Simulation summary

| Compound | Symmetry | Case | Method | Result |
|---|---|---|---|---|
| CoPdPt | Imm2 | - | MACE-MPA-0 (machine-learned potential) | lowest optical phonon at the zone centre (negative if imaginary) 100.3 cm⁻¹ |
| NaScS2 | R-3m | +3% uniaxial strain along [11-20], other dimensions held | DFT (PBEsol) | lowest optical phonon at the zone centre (negative if imaginary) 129.6 cm⁻¹; mean electronic relative permittivity 6.187; long-wavelength refractive index (mean over directions) 2.487 |
| Cu3Mg | Pm-3m | - | DFT (r2SCAN) | lowest optical phonon at the zone centre (negative if imaginary) 160.7 cm⁻¹ |
| Lu3AlO | Pm-3m, #221 | - | MACE-MPA-0 (machine-learned potential) | lowest optical phonon at the zone centre (negative if imaginary) 67.30 cm⁻¹ |
| SrAg2SeTe | P3m1, #156 | - | rev-vdW-DF2 | lowest optical phonon at the zone centre (negative if imaginary) 41.08 cm⁻¹ |
| ZrRuCoMg | F-43m, #216 | - | DFT (PBEsol) | lowest optical phonon at the zone centre (negative if imaginary) 163.9 cm⁻¹ |
| Be8ZrTa3 | Fmmm | - | DFT (PBEsol) | lowest optical phonon at the zone centre (negative if imaginary) -32.98 cm⁻¹ |
| rock-salt cadmium oxide | - | uniaxial [001] strain of +0.75% | DFT (r2SCAN) | lowest optical phonon at the zone centre (negative if imaginary) 248.8 cm⁻¹ |